DFT results

Task: estimate the r2SCAN+rVV10 result for rhombohedral Ba2PtAl (R3m, no. 160).
Answer: energy above the ground-state hull 50 meV atom⁻¹, cohesive energy of the solid 4.21 eV/atom, DOS(E_F) 0.73 per eV per atom, bare linear specific-heat coefficient γ_b 6.84 mJ/(mol K²) and ρ 5.53 g/cm^3

Task: estimate the r2SCAN+rVV10 with HSE06 band edges result for Mg3Sb2(10-11)/CaMg2Bi2(0001) (remark: this method missed its lab check).
Answer: VBO (Mg3Sb2 − CaMg2Bi2) -0.47 eV and CBO (Mg3Sb2 − CaMg2Bi2) -0.51 eV